formula, case, theory, remark, activation energy from the adsorbed reactant [eV]
CH3C(CH2)O(ads) → CH3C(CH)O(ads) + H(ads) on the Mo(110) surface, -, RPBE//rev-vdW-DF2, -, 0.47
Al–acac bond cleavage (Al(acac)* → Al* + acac*) on the Ru(0001) facet, acac: acetylacetonate, optB88-vdW//rev-vdW-DF2, the same calculation in rev-vdW-DF2 missed its lab check; DFT didn't follow the whole path, 1.24
the reaction CHNH2* → CHNH* + H* on Ir(111), -, RPBE//rev-vdW-DF2, -, 1.20
decomposition of adsorbed CCHCCHCHCHCO to adsorbed CHCHCHCCHC and adsorbed CO on the Rh(111) surface, -, optB88-vdW//rev-vdW-DF2, the same calculation in rev-vdW-DF2 missed its lab check, 0.74
Al(CH3CH(CH2)CH3)2(acac)* dissociation into Al(CH3CH(CH2)CH3)2* and acac* on Al/Rh-terminated RhAl(110), acac: acetylacetonate, RPBE//rev-vdW-DF2, "the barrier may be too low, as DFT didn't follow the whole path; DFT didn't follow the whole path; the reactant is unbound in this method, so this means little", 0.45